Calculated properties

Within HSE06//r2SCAN+rVV10, Cu$_2$O(111) from a bare start, with 0.8 O per nm² substituted, each by 2 Cl (1.24 nm² surface cell) (remark: a rebuilt layer, which a real surface needn't reach) is found to have a highest occupied level of the slab's upper half (relative to vacuum) of -5.95 eV and a lowest unoccupied level of the slab's upper half (relative to vacuum) of -5.32 eV.
reconstructed fluorinated h-La$_2$O$_3$(0001) with F, after substitution of 2.5 O nm⁻² by 2 F apiece (1.20 nm² surface cell) was studied in r2SCAN+rVV10 (remark: a rebuilt layer, which a real surface needn't reach), where its highest occupied level of the slab's upper half (relative to vacuum) equals -6.61 eV and its lowest unoccupied level of the slab's upper half (relative to vacuum) equals -1.28 eV.
Within HSE06//r2SCAN+rVV10, H-covered buckled-dimer Si$_{0.5}$Ge$_{0.5}$(100)-p(2×2) (1.6 H per nm², starting from the bare surface) (1.23 nm² surface cell) (remark: one random arrangement of the alloy; r2SCAN+rVV10 missed its lab check on level shifts) is found to have a highest occupied level of the slab's upper half (relative to vacuum) of -5.33 eV and a lowest unoccupied level of the slab's upper half (relative to vacuum) of -4.45 eV.
Within r2SCAN+rVV10, 7.5 I/nm² adsorbed on the initially bare 4H-SiC (11-20) surface (1.07 nm² surface cell) (remark: this method missed its lab check on level shifts) is found to have a highest occupied level of the slab's upper half (relative to vacuum) of -5.12 eV and a lowest unoccupied level of the slab's upper half (relative to vacuum) of -3.60 eV.
Within HSE06//r2SCAN+rVV10, initially bare diamond(100), with symmetric dimers (2×1), after adsorbing 15.8 Cl per nm² (1.01 nm² cell) (remark: a rebuilt layer, which a real surface needn't reach; r2SCAN+rVV10 missed its lab check on level shifts; r2SCAN+rVV10's magnetism here may be an artefact) is found to have a highest occupied level of the slab's upper half (relative to vacuum) of -5.64 eV and a lowest unoccupied level of the slab's upper half (relative to vacuum) of -4.48 eV.
GaN(0001) with 75% of the surface Ga atoms terminated by NH$_2$ and 25% by NH$_3$, after adsorption of 3.8 HF/nm² (1.05 nm² surface cell) was studied in HSE06//r2SCAN+rVV10 (remark: the polar slab has an unscreened field), where its highest occupied level of the slab's upper half (relative to vacuum) equals -6.08 eV and its lowest unoccupied level of the slab's upper half (relative to vacuum) equals -1.85 eV.
initially clean w-ZnO(10-10) with 11.9 × 10¹⁴ adsorbed H atoms/cm² (1.34 nm² surface cell) was studied in HSE06//r2SCAN+rVV10 (remark: a rebuilt layer, which a real surface needn't reach), where its highest occupied level of the slab's upper half (relative to vacuum) equals -6.16 eV and its lowest unoccupied level of the slab's upper half (relative to vacuum) equals -2.12 eV.
Within HSE06//r2SCAN+rVV10, Cl-substituted α-MoO$_3$(010) (initially bare, 1.5 O replaced per nm², 2 Cl per replaced O) (1.29 nm² surface cell) (remark: a rebuilt layer, which a real surface needn't reach; the slab may be too thin) is found to have a highest occupied level of the slab's upper half (relative to vacuum) of -8.64 eV and a lowest unoccupied level of the slab's upper half (relative to vacuum) of -6.17 eV.